DFT results

| formula | symmetry | case | method | remark | isotropic hf interaction constant a of ⁶⁹Ga [MHz] | axial hyperfine coupling constant b of ⁶⁹Ga (with A∥ = a + 2b) [MHz] |
|---|---|---|---|---|---|---|
| wurtzite gallium mononitride | - | N–Fe defect pair (Nᵢ–Fe_Ga), charge +2, spin 2, about C1 symmetry, nucleus: Ga with 4 N at 1.93 to 1.96 Å, 3.18 Å from the atom with the most spin | PBEsol on HSE06 geometries | may be spin-contaminated; the isotropic part lacks core polarization | 10.6 | 1.41 |
| beta-Ga2O3 | C2/m | Ca on Ga's site next to Zn on Ga's site, charge -1, spin 1/2, on the Ga site with 4 O at a mean 1.84 Å and the Ga site with 6 O at a mean 2.00 Å, about C1 symmetry, nucleus: Ga with 4 O at 1.83 to 1.87 Å, 3.38 Å from the atom with the most spin | HSE06 hybrid DFT | the isotropic part lacks core polarization | -16.4 | 0.41 |
| zinc-blende gallium monoarsenide | No. 216 | Ga–C defect pair (Ga_As–C_As), charge 0, spin 1/2, about Cs symmetry, nucleus: Ga with 4 As at 2.45 to 2.48 Å, 6.04 Å from the atom with the most spin, mean of 2 alike | HSE06 hybrid DFT | probably depends on the cell's size; the isotropic part lacks core polarization | 16.6 | 4.58 |